Calculated properties

crystal; space group; system; theory; result; expt.
Cs2BaMnBr6; P-3m1; at the lattice parameters of Cs2SrMnBr6; r2SCAN+rVV10; total magnetic moment per atom 0.50 μ_B/atom; -
Sr3CdIn6O12Te; R3m; -; r2SCAN+D3(BJ)-ATM; computed energy gap 1.43 eV; -
aluminum monophosphide; P4_2/mnm; -; LDA; computed minimum vertical band gap 1.734 eV; AlP (F-43m): smallest direct gap 3.6 eV (298 K)
Y4Ru3In; P4/mmm; at the lattice parameters of Sc4Ru3In; HSE06; N(E) within ~0.2 eV of EF 0.376 states/eV per atom; -